Calculated properties

Ca3VN3 (No. 63) | HSE06 | calculated minimum direct band gap: 1.880 eV
PbCd3Se2TeS (Fmm2) | r2SCAN (remark: doubtful: the cell and its end members may not have kept one structure) | PbCd3Se2Te2–PbCd3Se2S2 mixing energy (Pmm2 endmembers as reference): -2.896 meV per atom
Pb5Cd2Se2Te5 (No. 8), point defect P_{Te} (site 2 of 5), 1 in 15 | PBEsol | lattice parameter a: 7.620 Å | length of lattice vector b: 4.347 Å | lattice parameter c: 25.13 Å | average distance from the dopant site to its 6 nearest neighbors: 2.802 Å | volumetric strain based on volume per atom: -1.386 %
alpha-B, point defect Te_{B} (6-fold site), 1 in 48 | HSE06 | calculated maximum gap around the Fermi energy: 0.258 eV | calculated HOMO-LUMO gap: 0.000 eV; vs measured: undoped B (phase not stated): band gap = 1.55 eV (298 K)
ordered Sr0.75Ca0.25Ag (No. 123), point defect V_{Sr}^{×} (site 1 of 3), 32-atom cell | HISS | density of states N(E) averaged over approximately EF ± 0.4 eV: 0.588 states/eV per atom
BaCu2O4 (No. 88), point defect Cl_{O}, 1 in 16 | PBEsol+SOC | total magnetic moment per cell: 0.997 μB | maximum atom-resolved spin moment: 0.287 μB | maximum absolute site-resolved orbital moment m_orb: 0.017 μB
RbAlC2O6 (R-3), neutral Al vacancy, 40-atom cell | HSE06 | calculated maximum gap around the Fermi energy: 5.253 eV | calculated HOMO-LUMO gap: 0.000 eV | total magnetic moment per cell: 3 μB | maximum atom-resolved spin moment: 0.248 μB
MgScPt4Si2 (Amm2), neutral Mg-on-Si antisite (9-fold site), 24-atom cell, from the pure elements | PET-OMat-S (machine-learned potential) | defect formation energy: 0.77 eV
GeF2 (No. 19), point defect Cu_{Ge}, 1 in 8 | r2SCAN+rVV10 | calculated maximum gap around the Fermi energy: 3.434 eV | calculated HOMO-LUMO gap: 0.974 eV
AlBNP (P3m1), (11-20) surface, 6.3 Å film | r2SCAN | γ_surf: 1.41 J m-2
B1 NpSe (001), 11.4 Å film | r2SCAN (remark: doubtful: the cells may be in different spin or electronic states, so their differences needn't come from the stated change) | magnetic moment: 2.23 Bohr magnetons per atom
In2Ta2CO7 (No. 2), close pair | PBEsol | calculated maximum gap around the Fermi energy: 1.766 eV | calculated HOMO-LUMO gap: 1.766 eV
BaSn2Ge2 (I4/mmm), Sr substituting for Ba, 1 in 5 | rev-vdW-DF2 | density of states N(E) averaged over approximately EF ± 0.4 eV: 0.385 states/eV per atom
WMn2Si (No. 225) | r2SCAN+SOC | density of states N(E) averaged over approximately EF ± 0.4 eV: 0.427 states/eV per atom
IrNi (100) (No. 141), 3.6 Å film | vdW-DF-C09 | work function Φ: 4.94 eV
KTaO3 (C2/m), Hf substituting for Ta, 1 in 6 | optB88-vdW (remark: doubtful: it includes the strain energy of another functional's geometry) | ΔE_sub: 0.91 eV
FeCo2Pt (No. 99), point defect V_{Co}^{×} (next to 8 Co and 4 Fe), 32-atom cell | PBEsol+DMFT | largest local d moment surviving at long times in the paramagnet: 2.463 μB | instantaneous d-shell moment (maximum over sites): 2.740 μB
MnPt3O6 (No. 65), point defect O_{i}^{×}, 30-atom cell | AM05 (remark: not the ground state; doubtful: the moment doesn't fit the electron count, so bands are partly filled on this k-mesh) | total magnetic moment per cell: 14.51 μB | maximum atom-resolved spin moment: 4.329 μB
Zr6RhAs2 (P31m), neutral As-on-Zr antisite (14-fold site), 27-atom cell, from the pure elements | vdW-DF2 (remark: doubtful: it includes the strain energy of another functional's geometry) | defect formation energy: 0.40 eV
Cr (001) (No. 223), 6.2 Å film | vdW-DF3-opt2 (remark: doubtful: it includes the strain energy of another functional's geometry) | γ_surf: 3.76 J m-2; vs measured: Cr (bcc, Im-3m): mean surface energy = 2.2 J/m²
Ti3GaO (No. 63), point defect Zr_{Ti} (site 2 of 2), 1 in 18 | PBEsol+DMFT | largest local d moment surviving at long times in the paramagnet: 0.173 μB | instantaneous d-shell moment (maximum over sites): 1.620 μB
Sn3Ge4C (11-20) (No. 156), 8.1 Å film | HISS (remark: doubtful: it includes the strain energy of another functional's geometry) | γ_surf: 0.74 J m-2
A7 Sb, point defect Au_{Sb}, 3.12% Au | r2SCAN+SOC | density of states N(E) averaged over approximately EF ± 0.4 eV: 0.276 states/eV per atom
Zr8N2O (No. 12), point defect V_{Zr}^{×} (3-fold site), 33-atom cell | PBEsol | density of states N(E) averaged over approximately EF ± 0.4 eV: 0.722 states/eV per atom